{"compound": "WSi2", "space_group": "I4/mmm", "system": "interstitial Cl atom, Cl at its preferred site, with 2 W and 6 Si in its coordination shell", "method": "r²SCAN", "vibrational energy ħω of Cl in the fixed host (lowest of three modes) [meV]": 31, "vibrational energy ħω of Cl in the fixed host (middle of three modes) [meV]": 49, "vibrational energy ħω of Cl in the fixed host (highest of three modes) [meV]": 66}
{"compound": "W2C", "space_group": "P-31m", "system": "Cl migration by the interstitial mechanism, at the highest saddle for diffusion within the (001) plane, Cl next to 6 W and 5 C", "method": "r²SCAN", "vibrational energy ħω of Cl in the fixed host (lower of two modes across the path) [meV]": 33, "vibrational energy ħω of Cl in the fixed host (higher of two modes across the path) [meV]": 46}